B3LYP-D4/C-PCM with no outer waters run on [Ce(C2H4NO2)3(H2O)3]⁰(aq), tricapped trigonal prismatic, doublet, ligand bound by 3 amine N and 3 carboxyl O; ligand, in any protonation state: glycinate finished: shortest Ce–O(carboxyl) bond length = 2.463 Å, longest Ce–O coordination bond length to a carboxyl donor atom = 2.546 Å, shortest Ce–amine N bond distance = 2.677 Å, longest Ce–amine N bond length = 2.683 Å, minimum Ce–O(H2O) bond distance = 2.648 Å, longest Ce–OH2 bond length = 2.706 Å
B3LYP-D4/C-PCM with no outer waters run on aqueous [Ce(C3H6NO2)(H2O)6]²⁺, distorted dodecahedral, doublet, ligand bound by 2 carboxyl O; ligand, in any protonation state: β-alaninate finished: shortest Ce–O(carboxyl) bond length = 2.535 Å, longest Ce–O coordination bond length to a carboxyl donor atom = 2.544 Å, minimum Ce–O(H2O) bond distance = 2.527 Å, longest Ce–OH2 bond length = 2.592 Å